r2SCAN with HSE06 band edges predicts that a vacancy on the Zn sublattice in defect chalcopyrite zinc gallium sulfide (remark: further charges may be stable) has an emission width at 300 K (electron capture at charge -1) of 0.32 eV. r²SCAN predicts that HfTi4N4 in I4/m, no. 87 has an energy of formation of -1.76 eV per atom. HSE06 predicts that the (100) facet of SrNdCuS3 in Pnma, no. 62 (outermost layer S, subsurface Nd and S, from the bulk band edges) (remark: 4f levels left out) has an electron affinity of 3.63 eV. r²SCAN gives a neutral vacancy on the Ru sublattice in A-site-ordered perovskite LaCu3Ru4O12 (Ru-rich limit) a defect formation energy of 1.69 eV. r2SCAN+rVV10 with HSE06 band edges gives a vacancy on the S sublattice in GeSb4S7 in P21/m, no. 11 (at (0.54, 0.25, 0.32) on a 2e lattice site) (remark: further charges may be stable) a transition level above valence band (+2/0) of 0.93 eV, a transition level below conduction band (+2/0) of 0.70 eV, a transition level above valence band (0/-2) of 0.96 eV and a transition level below conduction band (0/-2) of 0.67 eV. r2SCAN+rVV10 predicts that NbTeSe in P3m1, no. 156 has an energy of formation of -0.73 eV per atom. r2SCAN+rVV10 predicts that the (101) facet of InAsS3 in Pnma, no. 62 (outermost layer As, subsurface S and S) has a surface energy of 0.29 J/m². r²SCAN predicts that the (0001) facet of hexagonal MnPtGa in P63/mmc, no. 194 (outermost layer a half layer of Mn, subsurface PtGa) has an outer atoms move out from slab middle (Mn) of -0.28 Å. r²SCAN gives the (110) facet of fluor-topaz (Al2SiO4F2) (outermost layer a half layer of O, subsurface Al, O, O, SiF2, AlO, AlO, SiF2, O, O, Al, 2 O and Al, from the bulk band edges) an ionization potential of 8.13 eV. r²SCAN predicts that the (101) surface of HfMnSi in Pnma (ending in HfSi over Hf) has a moment within spheres of topmost atoms (Mn) of 3.33 μB. r2SCAN+U gives a random alloy of Ni0.75Co0.25TiO3 in R-3 a volume of 10.2 Å³ per atom. r²SCAN gives a self-trapped hole in Na5Hf2F13 in C2/m, no. 12 a trapping energy of 1.98 eV, a level above valence band of 4.98 eV and a distortion energy of 3.00 eV.